When MgNi2O3 in Immm is calculated with r²SCAN+U, the O rms displacement from equilibrium along a, ⟨u_a²⟩^(1/2), at 298 K is 0.065 Å, the root mean square displacement (RMSD) of O along the crystallographic b axis at 298 K is 0.065 Å and the r.m.s. amplitude of thermal vibration of O along the c-axis at T = 298 K is 0.065 Å.
We ran r²SCAN+rVV10 on C₈H₄K₂O₄ in P2₁/c and found that its K rms displacement from equilibrium along a, ⟨u_a²⟩^(1/2), at 298 K is 0.150 Å, its root mean square displacement (RMSD) of K along the crystallographic b axis at 298 K is 0.152 Å, its r.m.s. amplitude of thermal vibration of K along the c-axis at T = 298 K is 0.141 Å, its H rms displacement from equilibrium along a, ⟨u_a²⟩^(1/2), at 298 K is 0.174 Å, its root mean square displacement (RMSD) of H along the crystallographic b axis at 298 K is 0.261 Å and its r.m.s. amplitude of thermal vibration of H along the c-axis at T = 298 K is 0.165 Å.
When rhombohedral Cr2Se3 in R-3 is calculated with r2SCAN, the r.m.s. amplitude of thermal vibration of Cr along the c-axis at T = 298 K is 0.082 Å, the root-mean-square displacement of chromium perpendicular to the c axis at 298 K is 0.077 Å, the r.m.s. amplitude of thermal vibration of Se along the c-axis at T = 298 K is 0.088 Å and the root-mean-square displacement of selenium perpendicular to the c axis at 298 K is 0.079 Å.
We ran r2SCAN on MgTeO₄ in Cmmm and found that its Mg rms displacement from equilibrium along a, ⟨u_a²⟩^(1/2), at 298 K is 0.066 Å, its root mean square displacement (RMSD) of Mg along the crystallographic b axis at 298 K is 0.085 Å, its r.m.s. amplitude of thermal vibration of Mg along the c-axis at T = 298 K is 0.061 Å, its Te rms displacement from equilibrium along a, ⟨u_a²⟩^(1/2), at 298 K is 0.048 Å, its root mean square displacement (RMSD) of Te along the crystallographic b axis at 298 K is 0.065 Å and its r.m.s. amplitude of thermal vibration of Te along the c-axis at T = 298 K is 0.044 Å.
When Ba₃LaInS₆ in R3̄c is calculated with r²SCAN+rVV10, the r.m.s. amplitude of thermal vibration of Ba along the c-axis at T = 298 K is 0.098 Å, the root-mean-square displacement of barium perpendicular to the c axis at 298 K is 0.098 Å, the r.m.s. amplitude of thermal vibration of La along the c-axis at T = 298 K is 0.077 Å, the root-mean-square displacement of lanthanum perpendicular to the c axis at 298 K is 0.095 Å, the r.m.s. amplitude of thermal vibration of In along the c-axis at T = 298 K is 0.079 Å and the root-mean-square displacement of indium perpendicular to the c axis at 298 K is 0.094 Å.
When CsPdCl₃ in Ibam is calculated with r²SCAN+rVV10, the Cl rms displacement from equilibrium along a, ⟨u_a²⟩^(1/2), at 298 K is 0.131 Å, the root mean square displacement (RMSD) of Cl along the crystallographic b axis at 298 K is 0.146 Å and the r.m.s. amplitude of thermal vibration of Cl along the c-axis at T = 298 K is 0.295 Å.
When La₃ONS₂ in C2/m is calculated with r2SCAN, the N rms displacement from equilibrium along a, ⟨u_a²⟩^(1/2), at 298 K is 0.083 Å, the root mean square displacement (RMSD) of N along the crystallographic b axis at 298 K is 0.085 Å, the r.m.s. amplitude of thermal vibration of N along the c-axis at T = 298 K is 0.092 Å, the S rms displacement from equilibrium along a, ⟨u_a²⟩^(1/2), at 298 K is 0.112 Å, the root mean square displacement (RMSD) of S along the crystallographic b axis at 298 K is 0.088 Å and the r.m.s. amplitude of thermal vibration of S along the c-axis at T = 298 K is 0.099 Å.
We ran r2SCAN on GdLu₇O₁₂ in I2₁2₁2₁ and found that its Gd rms displacement from equilibrium along a, ⟨u_a²⟩^(1/2), at 298 K is 0.061 Å, its root mean square displacement (RMSD) of Gd along the crystallographic b axis at 298 K is 0.062 Å, its r.m.s. amplitude of thermal vibration of Gd along the c-axis at T = 298 K is 0.060 Å, its Lu rms displacement from equilibrium along a, ⟨u_a²⟩^(1/2), at 298 K is 0.061 Å, its root mean square displacement (RMSD) of Lu along the crystallographic b axis at 298 K is 0.061 Å and its r.m.s. amplitude of thermal vibration of Lu along the c-axis at T = 298 K is 0.061 Å.
When CaMg₂BiAs in P3m1 is calculated with r²SCAN+rVV10, the r.m.s. amplitude of thermal vibration of Ca along the c-axis at T = 298 K is 0.106 Å, the root-mean-square displacement of calcium perpendicular to the c axis at 298 K is 0.112 Å, the r.m.s. amplitude of thermal vibration of Mg along the c-axis at T = 298 K is 0.108 Å, the root-mean-square displacement of magnesium perpendicular to the c axis at 298 K is 0.108 Å, the r.m.s. amplitude of thermal vibration of Bi along the c-axis at T = 298 K is 0.096 Å and the root-mean-square displacement of bismuth perpendicular to the c axis at 298 K is 0.101 Å.
We ran r²SCAN+U on CoVO4 in Cmcm and found that its O rms displacement from equilibrium along a, ⟨u_a²⟩^(1/2), at 298 K is 0.075 Å, its root mean square displacement (RMSD) of O along the crystallographic b axis at 298 K is 0.074 Å and its r.m.s. amplitude of thermal vibration of O along the c-axis at T = 298 K is 0.073 Å.
When Ca₃SbP in Pmmn is calculated with r²SCAN+rVV10, the Ca rms displacement from equilibrium along a, ⟨u_a²⟩^(1/2), at 298 K is 0.106 Å, the root mean square displacement (RMSD) of Ca along the crystallographic b axis at 298 K is 0.143 Å, the r.m.s. amplitude of thermal vibration of Ca along the c-axis at T = 298 K is 0.108 Å, the Sb rms displacement from equilibrium along a, ⟨u_a²⟩^(1/2), at 298 K is 0.086 Å, the root mean square displacement (RMSD) of Sb along the crystallographic b axis at 298 K is 0.124 Å and the r.m.s. amplitude of thermal vibration of Sb along the c-axis at T = 298 K is 0.106 Å.
When ThNF in R3̄m is calculated with r2SCAN, the r.m.s. amplitude of thermal vibration of Th along the c-axis at T = 298 K is 0.059 Å, the root-mean-square displacement of thorium perpendicular to the c axis at 298 K is 0.058 Å, the r.m.s. amplitude of thermal vibration of N along the c-axis at T = 298 K is 0.075 Å, the root-mean-square displacement of nitrogen perpendicular to the c axis at 298 K is 0.073 Å, the r.m.s. amplitude of thermal vibration of F along the c-axis at T = 298 K is 0.090 Å and the root-mean-square displacement of fluorine perpendicular to the c axis at 298 K is 0.094 Å.